First-principles data

Task: estimate the r²SCAN result for Nb substituting for W (3-fold site) in W2Ti2C3Si (space group P-3m1) (25% Nb).
Answer: lattice parameter a 3.081 Å, lattice parameter c 22.68 Å, ⟨d⟩ from the doped site to its 3 NNs 2.180 Å and per-atom volume change ΔV/V0 1.291 %

Task: estimate the GGA-PBEsol result for the (0001) facet of alpha-quartz silicon dioxide (t_film = 7.3 Å).
Answer: E_surf 2.37 J/m^2
Experimentally, SiO2 (quartz, P3121) has a mean surface energy of 0.78 J/m² (powder).